First-principles data

compound  system  theory  remark  solute-to-nearest-N distance for the Cu solute [Å]  solute-to-nearest-Si distance for the Cu solute [Å]  solute-to-nearest-Mo distance for the Cu solute [Å]  solute-to-nearest-Ti distance for the Cu solute [Å]  Bader charge on the Cu solute atom [e]  atomic volume of the Cu solute (Voronoi) [Å^3]
Mo-site Cu at the commensurate tetragonal MoSi₂(110)/TiN(111) heterointerface, N-terminated on the TiN side  most stable site, solute coverage 1 atom per 0.71 nm², 4:9 coincidence cell, 0.1° rotation, TiN strained 0.9% and 0.6%  r²SCAN  an idealized interface, with no sites tried inside the TiN  1.99  2.31  2.72  2.74  0.13  13.9